DFT results

compound  symmetry  case  method  remark  result
Ca₂HfO₄  #26  -  DFT (r2SCAN)  -  theoretical density 5.55 g/cm^3; E_coh 6.60 eV atom⁻¹
LaSiC₆  #10  -  r²SCAN+D4  -  theoretical density 4.07 g/cm^3; energy above the convex hull of competing phases 10 meV atom⁻¹; DOS(EF) 0.19 per eV per atom
Ni₇RhAs₇Se₈S  #1  -  DFT (r2SCAN)  -  energy above the convex hull of competing phases 27 meV atom⁻¹; DOS(EF) 0.41 per eV per atom
CaThTe₂  #123  -  r²SCAN+rVV10  -  theoretical density 6.99 g/cm^3; energy above the convex hull of competing phases 128 meV atom⁻¹; E_coh 4.87 eV atom⁻¹; DOS(EF) 0.61 per eV per atom
Ba₂ThTa₂N₆  #139  -  DFT (r2SCAN)  -  magnetic moment per atom 0.0 μ_B/atom
NaAg₃Th₂O₆  #12  (110)-oriented surface  DFT (r2SCAN)  -  surface energy 0.7 J m-2
Na3NbO4  P2/c  -  DFT (r2SCAN)  -  heat of formation -2.4 eV atom⁻¹
ThAl2  I41/amd  (110) surface  DFT (r2SCAN)  -  electron work function 3.9 eV
Li₃AuO  #221  -  hybrid DFT (HSE06)  -  calculated bandgap 1.0 eV
MgPt₂Al₂  #164  -  DFT (r2SCAN)  -  modulus of rigidity 61 GPa; modulus of elasticity in tension 159 GPa
ScRh₂In  #225  -  DFT (r2SCAN)  -  theoretical density 9.30 g/cm^3; energy above the convex hull of competing phases -45 meV atom⁻¹; E_coh 5.25 eV atom⁻¹; DOS(EF) 0.16 per eV per atom
2H-BaNiO₃  #194  -  r²SCAN+rVV10, with faces that a learned potential relaxed and DFT didn't  -  energy of formation of a 5 nm nanocrystal based on surface slabs optimised with an ML potential instead of DFT -1.909 eV atom⁻¹
Ba₂ZrSe₂S₂  #139  -  hybrid DFT (HSE06)  -  heat of formation -2.1 eV atom⁻¹
La₂BN₃  #63  -  DFT (r2SCAN)  -  volume 14 Å^3/atom
Cu4Sc5Zr10N20  C2/m  (001) surface  DFT (r2SCAN)  -  electron work function 5.1 eV
Sr₂Ti₂As₂OF₂  #139  Heᵢ defect  DFT (r2SCAN)  -  He binding energy (one added atom) -1.07 eV; relaxation volume of one He interstitial 7.4 Å^3; net spin moment change of the simulation cell after inserting one helium atom 0.00 μ_B
CsGe₆Nb₂₄Te₂₄  #83  -  r²SCAN+rVV10  -  bulk modulus B0 26 GPa
Co₂CuTe  #164  -  DFT (r2SCAN)  the magnetic order is undecided  magnetic moment per atom 0.9 μ_B/atom
BePo  #186  -  DFT (r2SCAN)  -  volume 25 Å^3/atom
FeCoAs  #189  compare: mixture  RPBE  -  bandgap computed using the RPBE functional 0.00 eV
Ni13Pd3B  R-3m  -  DFT (r2SCAN)  -  largest local moment 0.87 μ_B; μ_0M_s 0.55 T; magnitude of the spin polarisation P at the Fermi energy 68 %; lowest energy among non-FM spin configurations, referenced to FM 20 meV per magnetic atom
FeCo₁₁  #164  -  DFT (r2SCAN)  -  volume 11 Å^3/atom
Ag2OsO6  P42/mnm  -  DFT (PBEsol)  -  heat of formation -0.5 eV atom⁻¹
Zr₂Pt₂N  #164  -  DFT (r2SCAN)  -  volume 16 Å^3/atom